Sc/F co-substituted tetragonal Hf0.5Zr0.5O2 of space group P42/nmc, with Sc on 6.25% of cation sites and F on 3.12% of anion sites, stress-free, one quasi-random Hf15Zr15Sc2O62F2 cell by LDA (remark: not checked against measurements) → shortest edge of the pseudocubic cell 5.020 Å, middle edge of the pseudocubic cell 5.020 Å, longest edge of the pseudocubic cell 5.108 Å
antipolar o-HfO2 (Pbca) doped with 3.12 cat.% Al and with F on 1.56% of the anion sites, stress-free, one quasi-random Hf31AlO63F cell by PBEsol (remark: not checked against measurements) → shortest edge of the pseudocubic cell 4.984 Å, middle edge of the pseudocubic cell 5.040 Å, longest edge of the pseudocubic cell 5.210 Å
La,Gd-codoped m-HfO2 (P21/c), 6.25% La and 6.25% Gd per cation site, compensating V_O on 3.12% of O sites, stress-free, one quasi-random Hf28La2Gd2O62 cell by r2SCAN (remark: not checked against measurements) → shortest edge of the pseudocubic cell 5.159 Å, middle edge of the pseudocubic cell 5.233 Å, longest edge of the pseudocubic cell 5.327 Å
antipolar orthorhombic (Pbca) HfO2 with uncompensated vacancies on 1.56% of the O sites, clamped to the polar phase's (001) plane at +2% biaxial strain, in its own lowest orientation, Hf32O63 cell by r2SCAN (remark: not checked against measurements) → shortest edge of the pseudocubic cell 4.928 Å, middle edge of the pseudocubic cell 5.130 Å, longest edge of the pseudocubic cell 5.349 Å
ZrO2:Ge (Pca2₁, Ge on 6.25% of cation sites), clamped to the polar phase's (111) plane at 0% biaxial strain, in its own lowest orientation, one quasi-random Zr30Ge2O64 cell by r2SCAN (remark: not checked against measurements) → shortest edge of the pseudocubic cell 5.044 Å, middle edge of the pseudocubic cell 5.075 Å, longest edge of the pseudocubic cell 5.328 Å
tetragonal ZrO2 in P42/nmc with non-compensating O vacancies at 3.12% of the O sites, stress-free, Zr32O62 cell by HSE06 (remark: not checked against measurements) → shortest edge of the pseudocubic cell 5.069 Å, middle edge of the pseudocubic cell 5.069 Å, longest edge of the pseudocubic cell 5.189 Å
tetragonal HfO2:Sc,Nb (P42/nmc, 3.12% Sc and 3.12% Nb relative to all cations), stress-free, one quasi-random Hf30ScNbO64 cell by PBEsol (remark: not checked against measurements) → shortest edge of the pseudocubic cell 5.042 Å, middle edge of the pseudocubic cell 5.043 Å, longest edge of the pseudocubic cell 5.168 Å
O-deficient Ca-doped monoclinic ZrO2 (P21/c), 3.12% of cations replaced by Ca, 1.56% of O sites vacant to balance the dopant and 1.56% more vacant and uncompensated, stress-free, one quasi-random Zr31CaO62 cell by r2SCAN (remark: not checked against measurements) → shortest edge of the pseudocubic cell 5.162 Å, middle edge of the pseudocubic cell 5.226 Å, longest edge of the pseudocubic cell 5.335 Å
Sr:ZrO2 in the antipolar Pbca phase, 3.12 cation% Sr, with compensating V_O on 1.56% of O sites, clamped to the polar phase's (111) plane at +1% biaxial strain, in its own lowest orientation, one quasi-random Zr31SrO63 cell by PBEsol (remark: not checked against measurements) → shortest edge of the pseudocubic cell 5.064 Å, middle edge of the pseudocubic cell 5.116 Å, longest edge of the pseudocubic cell 5.285 Å
Mg:Hf0.5Zr0.5O2 in the antipolar Pbca phase, 3.12 cation% Mg, with compensating V_O on 1.56% of O sites, clamped to the polar phase's (111) plane at -1% biaxial strain, in its own lowest orientation, one quasi-random Zr16Hf15MgO63 cell by LDA (remark: not checked against measurements) → shortest edge of the pseudocubic cell 4.960 Å, middle edge of the pseudocubic cell 5.010 Å, longest edge of the pseudocubic cell 5.173 Å
monoclinic ZrO2, space group P21/c, with Ba on 6.25% and W on 6.25% of cation sites, stress-free, one quasi-random Zr28Ba2W2O64 cell by r²SCAN+rVV10 (remark: not checked against measurements) → shortest edge of the pseudocubic cell 5.196 Å, middle edge of the pseudocubic cell 5.208 Å, longest edge of the pseudocubic cell 5.431 Å
La/F co-substituted tetragonal Hf0.5Zr0.5O2 of space group P42/nmc, with La on 3.12% of cation sites and F on 1.56% of anion sites, stress-free, one quasi-random Zr16Hf15LaO63F cell by HSE06 (remark: not checked against measurements; the tetragonal cell is distorted, and is tetragonal only on average) → shortest edge of the pseudocubic cell 5.102 Å, middle edge of the pseudocubic cell 5.111 Å, longest edge of the pseudocubic cell 5.245 Å
non-polar Pbcn phase of HfO2 with 6.25% of the cations replaced by Ce, clamped to the polar phase's (001) plane at +2% biaxial strain, in its own lowest orientation, one quasi-random Hf30Ce2O64 cell by r²SCAN+rVV10 (remark: not checked against measurements) → shortest edge of the pseudocubic cell 5.147 Å, middle edge of the pseudocubic cell 5.357 Å, longest edge of the pseudocubic cell 5.526 Å
antipolar orthorhombic (Pbca) ZrO2 with Y on 6.25% of the cation sites and compensating vacancies on 1.56% of the O sites, clamped to the polar phase's (001) plane at 0% biaxial strain, in its own lowest orientation, one quasi-random Zr30Y2O63 cell by r2SCAN (remark: not checked against measurements) → shortest edge of the pseudocubic cell 5.070 Å, middle edge of the pseudocubic cell 5.088 Å, longest edge of the pseudocubic cell 5.296 Å
tetragonal Hf0.5Zr0.5O2:Ga,V (P42/nmc, 9.38% Ga and 9.38% V relative to all cations), stress-free, one quasi-random Hf13Zr13Ga3V3O64 cell by HSE06 (remark: not checked against measurements; the tetragonal cell is distorted, and is tetragonal only on average) → shortest edge of the pseudocubic cell 5.027 Å, middle edge of the pseudocubic cell 5.059 Å, longest edge of the pseudocubic cell 5.295 Å
monoclinic (P21/c) HfO2 with Sr on 3.12% of the cation sites and compensating vacancies on 1.56% of the O sites, clamped to the polar phase's (001) plane at +2% biaxial strain, in its own lowest orientation, one quasi-random Hf31SrO63 cell by PBEsol (remark: not checked against measurements) → shortest edge of the pseudocubic cell 5.123 Å, middle edge of the pseudocubic cell 5.131 Å, longest edge of the pseudocubic cell 5.345 Å
tetragonal (P42/nmc) HfO2 with Sc on 6.25% of the cation sites, compensating vacancies on 1.56% of the O sites and uncompensated vacancies on 3.12% of the O sites, stress-free, one quasi-random Hf30Sc2O61 cell by LDA (remark: not checked against measurements; the tetragonal cell is distorted, and is tetragonal only on average) → shortest edge of the pseudocubic cell 4.997 Å, middle edge of the pseudocubic cell 5.035 Å, longest edge of the pseudocubic cell 5.074 Å
Hf0.5Zr0.5O2 in the monoclinic P21/c phase, Gd substituting on 3.12% of cation sites and F on 1.56% of anion sites, stress-free, one quasi-random Zr16Hf15GdO63F cell by LDA (remark: not checked against measurements) → shortest edge of the pseudocubic cell 5.083 Å, middle edge of the pseudocubic cell 5.170 Å, longest edge of the pseudocubic cell 5.239 Å
Al:HfO2 in the antipolar Pbca phase, 6.25 cation% Al, with compensating V_O on 1.56% of O sites, clamped to the polar phase's (111) plane at -3% biaxial strain, in its own lowest orientation, one quasi-random Hf30Al2O63 cell by LDA (remark: not checked against measurements) → shortest edge of the pseudocubic cell 4.879 Å, middle edge of the pseudocubic cell 4.930 Å, longest edge of the pseudocubic cell 5.093 Å
Mg-substituted m-phase ZrO2 (P21/c) with a Mg cation fraction of 6.25% and a compensating O-vacancy fraction of 3.12%, clamped to the polar phase's (001) plane at +2% biaxial strain, in its own lowest orientation, one quasi-random Zr30Mg2O62 cell by PBEsol (remark: not checked against measurements) → shortest edge of the pseudocubic cell 5.135 Å, middle edge of the pseudocubic cell 5.157 Å, longest edge of the pseudocubic cell 5.332 Å
monoclinic (P21/c) ZrO2 with Ca on 6.25% of the cation sites and W on 6.25% of the cation sites, stress-free, one quasi-random Zr28Ca2W2O64 cell by HSE06 (remark: not checked against measurements) → shortest edge of the pseudocubic cell 5.155 Å, middle edge of the pseudocubic cell 5.198 Å, longest edge of the pseudocubic cell 5.329 Å
tetragonal (P42/nmc) ZrO2 with Lu on 6.25% of the cation sites and compensating vacancies on 1.56% of the O sites, stress-free, one quasi-random Zr30Lu2O63 cell by r²SCAN+rVV10 (remark: not checked against measurements) → shortest edge of the pseudocubic cell 5.091 Å, middle edge of the pseudocubic cell 5.095 Å, longest edge of the pseudocubic cell 5.177 Å
Al-substituted m-phase ZrO2 (P21/c) with an Al cation fraction of 6.25% and a compensating O-vacancy fraction of 1.56%, clamped to the polar phase's (001) plane at -1% biaxial strain, in its own lowest orientation, one quasi-random Zr30Al2O63 cell by r2SCAN (remark: not checked against measurements) → shortest edge of the pseudocubic cell 5.004 Å, middle edge of the pseudocubic cell 5.223 Å, longest edge of the pseudocubic cell 5.348 Å
non-polar orthorhombic (Pbcn) Hf0.5Zr0.5O2 with W on 6.25% of the cation sites and compensating vacancies on 3.12% of the cation sites, stress-free, one quasi-random Zr15Hf14W2O64 cell by r²SCAN+rVV10 (remark: not checked against measurements) → shortest edge of the pseudocubic cell 4.978 Å, middle edge of the pseudocubic cell 5.153 Å, longest edge of the pseudocubic cell 5.566 Å